Calculated properties

PBE+D2 run on titanium(IV) sulfide in #164, ultrathin sheet, 5-layer-thick film finished: work function = 5.84 eV
optB88-vdW run on B2 iron rhodium, (110) facet, 12.8 Å thin film finished: work function = 4.77 eV
RPBE run on tetrataenite (NiFe), (110) facet, 8.8 Å thin film finished: work function = 4.02 eV
optB88-vdW run on TaSnS4 in #10, ultrathin sheet, thickness 1 layer finished: work function = 5.88 eV
WC run on CSi7 in #156, (11-20) facet, 5.4 Å thin film (remark: doubtful) finished: work function = 4.82 eV
DFT-r2SCAN run on Mo3CP2 in #155, (10-10) facet, 4.7 Å thin film finished: work function = 4.32 eV
WC run on SbTaSe4, ultrathin sheet finished: work function = 5.48 eV
r2SCAN+D3(BJ) run on ReGe2 in #12, (100) facet, 12.0 Å thin film finished: work function = 4.72 eV
RPBE run on gold, thin film exposing the (111) face, ~7 Å thick finished: work function = 5.22 eV
DFT-r2SCAN run on ε-iron monosilicide, (001) facet, 6.6 Å thin film (remark: doubtful) finished: work function = 4.63 eV
optB88-vdW run on FeTaSe4 in #8, ultrathin sheet, 2-layer-thick film (remark: doubtful) finished: work function = 5.09 eV
DFT-PBEsol run on Al3As2Bi in I-4m2, (100) surface, 6.2 Å film finished: work function = 4.57 eV